Calculated properties

At the r2SCAN+SOC level, Zr2PtPd (No. 38) shows an average DOS within approximately ±0.2 eV of the Fermi level of 0.461 states/eV per atom and a mean Fermi speed of 3.960 10⁵ m/s.
According to WC, TaCu2 (No. 194) has an average DOS within approximately ±0.2 eV of the Fermi level of 0.703 states/eV per atom.
At the DFT-PBEsol level, Lu2PdAl6 (No. 164) shows an average DOS within approximately ±0.2 eV of the Fermi level of 0.453 states/eV per atom, a G_Hill of 39.75 GPa, a modulus of elasticity (Hill average) of 104.4 GPa, an elastic stiffness constant C11 of 165.4 GPa, an elastic stiffness constant C12 of 50.30 GPa and an elastic stiffness constant C13 of 71.69 GPa.
At the rVV10 level, CdI2-type ZrTe2 (uniaxial strain ∥ [1-100]: +4.5%) shows an average DOS within approximately ±0.2 eV of the Fermi level of 0.299 states/eV per atom, a mean Fermi speed of 3.743 10⁵ m/s, a strain energy of 11.28 meV/atom and a uniaxial stress (tension positive) of 2.603 GPa.
According to OFR2, Ta2ZrWC3 (No. 160) (lattice fixed to that of Ta2NbWC3) has an average DOS within approximately ±0.2 eV of the Fermi level of 0.427 states/eV per atom.
According to rVV10, ZrSnSe2Te2 (P3m1) has an average DOS within approximately ±0.2 eV of the Fermi level of 0.300 states/eV per atom, a G_Hill of 11.89 GPa, a modulus of elasticity (Hill average) of 31.59 GPa, an elastic stiffness constant C11 of 70.70 GPa, an elastic stiffness constant C12 of 27.26 GPa and an elastic stiffness constant C13 of 16.37 GPa.
According to N12, face-centered cubic Pt has an average DOS within approximately ±0.2 eV of the Fermi level of 1.895 states/eV per atom and a mean Fermi speed of 4.024 10⁵ m/s.
At the hybrid DFT (HSE06) level, Sc2HfO (Cmmm) shows an average DOS within approximately ±0.2 eV of the Fermi level of 0.493 states/eV per atom and a mean Fermi speed of 4.704 10⁵ m/s.
According to hybrid DFT (HSE06), Ti2Mo2C3 (No. 12) has an average DOS within approximately ±0.2 eV of the Fermi level of 0.283 states/eV per atom.
According to DFT (r2SCAN), TaCoRh (No. 12) (-1.5% biaxial strain in (001), no Poisson relaxation) has an average DOS within approximately ±0.2 eV of the Fermi level of 0.673 states/eV per atom, a strain energy of 12.37 meV/atom and an average in-plane stress (σxx + σyy)/2 (tensile > 0) of -10.02 GPa.
At the DFT (r2SCAN) level, Mg6RhIn2 (P-62m) shows an average DOS within approximately ±0.2 eV of the Fermi level of 0.313 states/eV per atom.
According to DFT (LDA), Cd2Au3Si (No. 166) has an average DOS within approximately ±0.2 eV of the Fermi level of 0.383 states/eV per atom.
At the DFT-PBEsol level, W2Ga (No. 140) shows an average DOS within approximately ±0.2 eV of the Fermi level of 0.669 states/eV per atom.
According to DFT-PBEsol, AuBiOTe (No. 67) (at p = 3 GPa) has an average DOS within approximately ±0.2 eV of the Fermi level of 0.024 states/eV per atom.
According to rMS-RPBEl, BaSbAs (No. 38) (remark: doubtful) has an average DOS within approximately ±0.2 eV of the Fermi level of 0.283 states/eV per atom.
According to HISS, MgCoGe (No. 129) (+1.5% biaxial strain in (001), no Poisson relaxation) has an average DOS within approximately ±0.2 eV of the Fermi level of 0.283 states/eV per atom, a strain energy of 5.220 meV/atom and an average in-plane stress (σxx + σyy)/2 (tensile > 0) of 3.594 GPa.